{"compound": "tetragonal LaNaOS", "space_group": "P4/nmm, #129", "method": "MACE-MPA-0 (machine-learned potential)", "remark": "without LO-TO splitting", "highest optical phonon frequency at Γ [1/cm]": 484}